According to r2SCAN+rVV10, the reaction N-H* + Ti(OMe)4 → N-Ti(OMe)3* + MeOH (first ligand exchange) on β-Si3N4(0001) with NH2 at 6.0 × 10¹⁴ cm⁻² and NH at 6.0 × 10¹⁴ cm⁻² (cell area 1.50 nm²) (remark: this method missed its lab check on barriers) has an intrinsic activation energy (adsorbed state to transition state) of 0.71 eV, a ΔE‡ relative to separated reactants of -0.27 eV, an E_a,rev (from adsorbed products) of 0.23 eV and an effective activation barrier E_eff (maximum height of any state above any preceding state, desorption included) of 1.07 eV. At the r2SCAN-D4//ωB97X-D3(BJ) level, the gas-phase dissociative ionization e⁻ + Co(MeCp)(chd) → Co(MeCp)⁺ + chd + 2 e⁻ (chd: 1,3-cyclohexadiene) (remark: not checked against measurements; the double hybrid and the other functionals disagree) shows a reaction threshold energy from thermochemistry at 0 K of 9.84 eV. According to r2SCAN+rVV10, the reaction O-H* + Ni(acac)2 → O-Ni(acac)* + Hacac (first ligand exchange) on hydroxylated alpha-Al2O3 (0001) surface with 15.3 bridging OH groups per square nanometre (1.37 nm² supercell) (remark: a structure isn't fully relaxed) has a ZPE contribution to the surface reaction barrier E_a, referenced to the adsorbed reactant of -0.06 eV and a change in the pre-reaction adsorption energy on including ZPE of 0.00 eV. According to HSE06 on r2SCAN geometries, an O atom (bonded to 2 Ga and 1 Zn; 3.82 Å from the defect) at an O vacancy with two H 2.2 and 4.7 Å away (charge +2; as one H on metal and a hydroxyl; the missing O was bonded to 2 In, 1 Ga and 1 Zn; the metals nearest to the vacant site are Zn at 2.0 Å, Ga at 2.1 Å, In at 2.5 Å, In at 2.9 Å and Ga at 3.2 Å) in amorphous InGaZnO_x (In/Ga/Zn molar ratio 1/2/1) (remark: such values missed their lab check; a learned potential made the glass) has a ¹⁷O quadrupolar coupling constant C_Q of 5.28 MHz. At the rev-vdW-DF2 level, an ordered monolayer of the alkyne C14H26 (R-C≡CH → RCC* + ½ H2, R = dodecyl) on pristine Rh(111) (5.36 molecules per square nanometre, with 1 in the computational cell) shows a number of tail bonds in the gauche conformation of 0 per cell, an avg. no. of bonds to substrate of 5 per molecule and a mean C_ads–Rh_surf bond length of 2.07 Å. At the r2SCAN+rVV10//rev-vdW-DF2 level, the reaction CH3C(C)CH* → CH3CCH* + C* on Al/Ru-terminated RuAl(110) (remark: not checked against measurements; the slab's lower magnetic state isn't used) shows a ΔE_rxn (species adsorbed separately) of -0.73 eV. According to HISS, V_{Ge} in quartz-type germanium dioxide (net magnetization 1 μB (q = -3), 0 μB (q = -4)) (remark: one charge is never the lowest (negative U); an unsure charge correction; one vibration describes it poorly; such values missed their lab check) has a Huang–Rhys factor for lattice relaxation after the charge-state change -4 → -3, evaluated in charge state -3 of 160, an effective phonon energy ħΩ in charge state -3, along the -3/-4 configuration coordinate of 16 meV, a Huang–Rhys factor for lattice relaxation after the charge-state change -3 → -4, evaluated in charge state -4 of 49, an effective phonon energy ħΩ in charge state -4, along the -3/-4 configuration coordinate of 28 meV and a luminescence band width at 0 K for capture of a hole by the defect with charge -4 of 0.50 eV. At the optB88-vdW//rev-vdW-DF2 level, bond scission in SiH3N(CH3)2* to give N(CH3)2* and SiH3* on Si-terminated NbSi2(10-12) with a pre-existing I adlayer of 5.2 atoms per nm² (supercell area of 1.53 nm²) (remark: the same calculation in rev-vdW-DF2 missed its lab check on clean surfaces' barriers; an adsorbed state may be short-lived; the layer rearranges into a higher form than its reference, and a lower one may exist; further bonds break past the saddle) shows an intrinsic activation energy of the surface step, from the adsorbed reactant of 1.60 eV. According to RPBE at r2SCAN's lattice, a nearest-neighbor Mg_{Ga}–Be_{i} pair in gallium nitride (charge +1, Cs symmetry, local vibrational mode: the highest of 8) has an ω_harm of 862 cm-1. At the DD-r2SCAN level, a nearest-neighbor Y_{Al}–N_{i} pair in aluminum nitride (most favourable atomic arrangement for each defect charge) (remark: not checked against measurements) shows a P_min (q = 0), lowest principal value of the elastic dipole tensor P_ij (P > 0 for expansion) of 17.9 eV, a P_2 (q = 0), elastic dipole tensor eigenvalue with P_1 ≤ P_2 ≤ P_3 (positive for expansion) of 35.9 eV and a largest principal value of the elastic dipole tensor in charge state 0 (positive for lattice expansion) of 38.1 eV. According to r²SCAN, an O atom (bonded to 2 In and 1 Ga; 3.55 Å from the defect) at an O vacancy (charge +2; the missing O was bonded to 1 In and 2 Ga; nearest metals Ga at 1.7 Å, In at 2.3 Å, Ga at 2.9 Å, Ga at 3.0 Å and In at 3.5 Å) in amorphous In-Ga-Zn oxide (In:Ga:Zn = 3:2:1) (remark: such values missed their lab check; a learned potential made the glass) has a ¹⁷O quadrupolar coupling constant C_Q of 5.84 MHz and an electric field gradient asymmetry parameter of 0.21. At the DD-PBE0 on HSE06 geometries level, a nearest-neighbor Zn_{Ga}–V_{P} pair in gallium phosphide (charge +1, spin 1/2, about C3v symmetry, nucleus: P with 4 Ga at 2.32 to 2.39 Å, 2.32 Å from the atom with the most spin, mean of 3 alike) (remark: this charge is never the stable one) shows a Voronoi spin population of the atom of 0.024 electrons.